According to r2SCAN ΔSCF, aluminum substituting for hafnium next to lanthanum substituting for hafnium (Al_Hf–La_Hf) in HZO (HfZrO4) (Pc, #7) (polar orthorhombic phase, Hf and Zr in alternate (001) planes, charge -2, atom: O with 1 Al at 1.85 Å, 1 Zr at 2.04 Å and 1 La at 2.31 Å, 1.8 Å from the defect) (remark: such values missed their lab check) has an O 1s XPS chemical shift vs. the equivalent site in the defect-free crystal of -0.53 eV, an O 1s BE shift referenced to the mean over O sites in the pristine host of -0.75 eV, an initial-state contribution to the O 1s core-level shift relative to the same site in the perfect crystal of -0.61 eV and a final-state term of the O 1s CLS (referenced to the equivalent site in the defect-free bulk) of 0.08 eV.
According to DFT-r2SCAN, an O atom (bonded to 1 In, 1 Ga and 2 Zn; 2.75 Å from the defect) at interstitial H (charge -1; as H on metal; nearest metals Zn at 1.7 Å, Zn at 1.8 Å, Ga at 3.1 Å, Zn at 3.1 Å and Ga at 3.2 Å) in amorphous In-Ga-Zn oxide (In:Ga:Zn = 3:2:1) (remark: not checked against measurements; a learned potential made the glass; usually not the lowest form at this charge; without the cell's charged background, about 0.2 eV higher per unit of positive charge; with the core hole its sign may differ) has a ΔEB(O 1s, initial state) with respect to the pristine-film O average of 0.09 eV and an initial-state contribution to the O 1s binding energy shift, referenced to the same atom with no defect present of -0.11 eV.
According to HSE06 + one-dimensional multiphonon theory, carbon substituting for oxygen (C_O) in m-zirconium dioxide (3-fold Zr-coordinated O site, mean distance 2.09 Å, total magnetic moment 0 μB for q = +4 and 1 μB for q = +3) (remark: it has rearranged away from the named sites; from an extrapolated curve; other routes probably dominate; such values missed their lab check badly, and real capture can be far faster) has a direct nonradiative multiphonon electron capture cross section at room temperature, initial charge state +4 of 5.8e-18 cm², a direct nonradiative multiphonon electron capture cross section at T = 150 K, initial charge state +4 of 2.4e-18 cm², a direct nonradiative multiphonon electron capture cross section at T = 450 K, initial charge state +4 of 2.2e-17 cm², a Cn (300 K, direct multiphonon capture, defect charge q = +4 before capture) of 3.8e-11 cm³/s and an activation energy of the electron capture cross-section near 300 K, charge state +4 of 0.07 eV.
According to DFT-HSE06, Ca on Ga's site next to Fe on Ga's site in beta-Ga2O3 (C2/m) (in its lowest form at each charge) (remark: not checked against measurements) has a relaxation volume in charge state -1 with the Fermi level at the valence band maximum of 14.7 Å^3 and a relaxation volume (charge state -1, electron reservoir at the CBM) of 7.2 Å^3.